First-principles data

Calculations on RbAlMo2O8 in C2/m with DFT (r2SCAN) yield a r2SCAN electronic dielectric constant of 2.82.
Calculations on a (001) slab of CsZr2Ga2Te2 in I4/mmm (same facet, different termination) with r2SCAN+rVV10 yield a surface energy σ of 0.77 J/m2.
Calculations on a (110) slab of Ba2Pt2Ag in Cmce with DFT (r2SCAN) yield a surface energy σ of 0.63 J/m2.
Calculations on the compound SiH2Cl2 at 100 degrees C with B3LYP-D3(BJ) energies with OrbMol vibrations in transition-state theory yield a log₁₀ of the selectivity S for oxide of -5.94.
Calculations on the (0001) surface of Li2PbF6 in P-31m with r2SCAN+rVV10 yield an IP from the functional used for the slab of 10.24 eV and an EA (slab functional) of 6.28 eV.
Calculations on KNaO in P4/nmm with HSE06+D3 yield a theoretical smallest direct band-gap energy E_g,dir of 4.43 eV, a ρ of 2.86 g/cm^3 and a formation energy with respect to competing phases of -19 meV atom⁻¹.
With DFT (r2SCAN), we obtain for CsSrF3 in Pm-3m an enthalpy of formation of -3.67 eV per atom.
With DFT (r2SCAN), we obtain for Ta3BeB5 in R32 a V/N of 9.3 Å^3/atom.
With DFT (r2SCAN), we obtain for Ba2Pd2Zn in C2/c a total magnetic moment per atom of 0.00 μ_B/atom.
Calculations on K5NO4(NO3)2 in Imm2 with DFT (r2SCAN) yield a total magnetic moment per atom of 0.00 μ_B/atom.
With DFT (r2SCAN), we obtain for cubic Cs2SnBr6 an average electron effective mass of 0.39 mₑ.
Calculations on H at an interstitial site (H_i) in BaIn3I5 in Cmcm with r2SCAN+rVV10, against HSE06's band edges yield an acceptor level above the VBM of 0.66 eV and a deepest defect energy level (above the VBM or below the CBM, whichever is closer) of 0.66 eV.
Calculations on ThSnCl6 in P-6 with an optimally tuned hybrid with spin-orbit coupling yield a theoretical band-gap energy of 4.93 eV.
Calculations on LuUSi in P4/nmm (species: Si) with DFT (r2SCAN) yield an energy released on reacting with solid Si of 1.01 eV per Si atom and a first-stage gravimetric Si uptake capacity of 2.1 %.
With our DFT code (PBEsol), we obtain for Si: silicon with 3 Cu added and 1 Si removed, in charge state +1, structure 41f2bc a total energy change from the initial state of -0.31 eV.
Calculations on Hf2GaN in P63/mmc with DFT (r2SCAN) yield an elongation ratio of the Wulff shape of 1.35, an ECS flatness of 1, a fraction of the Wulff shape covered by the predominant {hkl} family of 45 %, a weighted surface energy γ̄ (Wulff shape) of 1.91 J/m2, a 5 nm particle formation energy of -0.980 eV per atom and an ECS sphericity of 0.93.
Calculations on Cu on framework B in siliceous CHA zeolite with 3 Ge with r2SCAN-D4 yield a magnitude of the N2 adsorption energy of 71.4 kJ/mol, a magnitude of the CO2 adsorption energy of 43.4 kJ/mol, a ρ of 1.97 g/cm^3 and a pore-limiting diameter (PLD) of 3.2 Å.
Calculations on Zn2GeO4 in I-42d with DFT (r2SCAN) yield a total magnetic moment per atom of 0.00 μ_B/atom.
Calculations on the HS–Si–O–Si–CN dimer under +0.5% strain with VASP (PBE, initial state) yield a ΔBE(N 1s) of -0.79 eV and a Si 2p CLS (left atom) of 0.49 eV.
Calculations on CsPt in P63/mmc with DFT-PBE yield a theoretical band-gap energy of 0.00 eV.
Calculations on Ba2Cu7S6 in Amm2 with DFT (r2SCAN) yield an enthalpy of formation of -0.85 eV per atom.
Calculations on CuI, doped with 10^16.5 cm⁻³ Zn, grown at 350 °C with anion share 0.75 with VASP (PBEsol with hybrid band edges) yield a log₁₀ of the free-hole density n_h in cm⁻³ of 19.14 and an acceptor ionization energy of 0.150 eV.
Calculations on Br-exposed Ge(001) with incorporated B at Δμ_Br = −0.05 eV with DFT (r2SCAN) yield a surface energy γ of 0.273 J/m2, a clearing threshold in Δμ of -0.854 eV, a separation from the nearest phase boundary of 0.76 eV and a ΔE_seg of 0.314 eV.
Calculations on CdTeO4 in P21/c with hybrid DFT (HSE06) yield a theoretical smallest direct band-gap energy E_g,dir of 2.14 eV.
Calculations on a sample of GaSb with 10^19.65 Zn and 10^17.55 Te dopant atoms per cubic centimeter that was grown at 600 °C (anion share 1, hydrogen pressure 10^−1 bar) before annealing at 400 °C with VASP (PBEsol with hybrid band edges) yield a log₁₀ of the free-hole density n_h in cm⁻³ of 19.65, a common logarithm of the compensating charge per cubic centimetre of 17.35, a log10 dopant solubility [cm^-3] of 20.42 and a dopant supersaturation of -0.307 eV.
Calculations on Sc3Si5-contacted silicon at a doping level of 3×10²⁰/cm³ with PBEsol interface lineup with HSE06 bulk band edges including spin-orbit coupling yield an electron barrier height of 0.328 eV.
Calculations on Cu2Al2SeS3 in Pm with hybrid DFT (HSE06) yield a theoretical smallest direct band-gap energy E_g,dir of 2.77 eV.
Calculations on Mg2Zr4C5 in P-3m1 with DFT (r2SCAN) yield an enthalpy of formation of -0.59 eV per atom.
Calculations on RaZnOSe in Cmcm with hybrid DFT (HSE06) yield a theoretical band-gap energy of 2.68 eV.
With VASP (RPBE), we obtain for the Pt(111) surface under +2% strain at 110 °C and 10000 Pa (remark: counted from water less hydrogen) an energy of adsorbed oxygen of 1.14 eV.
Calculations on CsNi3Sn5 in P6/mmm with DFT-PBE yield a total magnetic moment per atom of 0.00 μ_B/atom.
Calculations on the (111) surface of BaCu2 in Fd-3m with DFT-PBE (remark: perhaps lowered by a distortion) yield a surface energy σ of 0.21 J/m2.